CrMnSb2O8 [Cmmm], (010) surface, 9.9 Å film / r2SCAN meta-GGA (remark: not the ground state) / E_vac − E_CBM 6.08 eV
Pd8Cu3 intermetallic [C2/m], (100)-oriented surface, 8.3 Å thick / GGA-PBEsol / surface energy per unit area 2.01 J m-2
HfZr2 intermetallic [P6/mmm], (10-11)-oriented surface, 10.0 Å thick / r2SCAN+SOC / WF 3.87 eV
barium yttrium oxide (BaY2O4) [Cmcm], neutral vacant yttrium site, periodic cell with 28 atoms / GGA-PBEsol / total spin magnetic moment of the cell 3 Bohr magnetons / largest atomic spin magnetic moment 0.558 Bohr magnetons
YbAl2 intermetallic [Fd-3m], cadmium substituting for aluminum, substitution level 1/16 / GGA-PBEsol / density of states N(E) averaged over approximately EF ± 0.4 eV 3.158 states/eV per atom
wolframite-type GaTaO4, bismuth substituting for gallium, substitution level 1/4 / MACE-MPA-0 (machine-learned potential) / substitution energy E_sub 2.26 eV
lanthanum gold gallium silicide (LaAu2GaSi) [P4/nmm] / r2SCAN meta-GGA / lattice constant a 4.371 Å / unit-cell parameter c 10.56 Å
Ba2Sc2Sb2P(100) slab [I4/mmm], 12.3 Å thick / GGA-PBEsol / surface energy per unit area 0.69 J m-2
TaFe2Pb3O9 [P-3m1], neutral O vacancy (next to 2 Fe), 30-atom cell, from the pure elements / HSE06 hybrid DFT (remark: doubtful: it includes the strain energy of another functional's geometry) / formation energy E_f -0.50 eV
tantalum tungsten chromium nitride (TaW2CrN4) [P1], neutral vacant tungsten site (site 1 of 2), 32-atom cell, μi = μi(pure element) / mBEEF (remark: doubtful: it includes the strain energy of another functional's geometry) / formation energy E_f 0.29 eV
HgGa4As4S(11-20) slab [R3m], 6.0 Å thick / HSEsol / ionization potential (IP) 5.69 eV
Zr3Mn3Ir3SiGe2 [Imm2] / optB88-vdW / calculated bandgap energy 0.40 eV
ZrGeSeTe3 [Cmc21] / r2SCAN+D3(BJ) / average electron effective mass 0.44 m₀
HfFe2Al intermetallic [P4/mmm], zirconium substituting for hafnium, 25% Zr-doped / GGA-PBEsol / density of states N(E) averaged over approximately EF ± 0.4 eV 1.060 states/eV per atom / DOS spin polarization near EF -37.84 % / total spin magnetic moment of the cell 2.73 Bohr magnetons / largest atomic spin magnetic moment 0.404 Bohr magnetons
Nb5WC2N4 [Imm2] / GGA-PBEsol / density of states N(E) averaged over approximately EF ± 0.4 eV 0.314 states/eV per atom
ScIrGa intermetallic [P-62m] / PET-OMat-S (machine-learned potential) / elastic constant C44 52.26 GPa / Poisson's ratio νH in the Hill approximation 0.393 / longitudinal sound velocity vl (polycrystalline) 4.157 km/s / S-wave velocity of the polycrystalline material 1.744 km/s / Debye temperature from elastic constants 226.9 K
Ba2SrAg2 intermetallic [P4/mbm], neutral strontium on the barium site, periodic cell with 30 atoms / HSE06 hybrid DFT / density of states N(E) averaged over approximately EF ± 0.4 eV 0.636 states/eV per atom
MgY2Cu2 intermetallic [P4/mbm], lutetium substituting for yttrium, 25% Lu-doped / GGA-PBEsol / density of states N(E) averaged over approximately EF ± 0.4 eV 0.843 states/eV per atom
YAu4 [C2/m], (001) surface, 9.4 Å film / HSE06 hybrid DFT / calculated bandgap energy 0.00 eV
tantalum tungsten vanadium sulfide (Ta2WVS8) [Imm2], neutral vacant tantalum site, periodic cell with 24 atoms / r2SCAN+D3(BJ) / density of states N(E) averaged over approximately EF ± 0.4 eV 0.475 states/eV per atom
HfS [I41md] / HSE06 hybrid DFT (remark: doubtful: it includes the strain energy of another functional's geometry) / enthalpy of formation -1.65 eV atom⁻¹
Li4Si2Se5S [Cm] / HSE06 hybrid DFT (remark: doubtful) / average electron effective mass 0.52 m₀
zirconium phosphide (ZrP) [R3m] / SCAN / density of states N(E) averaged over approximately EF ± 0.4 eV 0.258 states/eV per atom
Hf2Ti2C3N(11-20) slab [R-3m], 6.3 Å thick / HSE06 hybrid DFT / WF 3.03 eV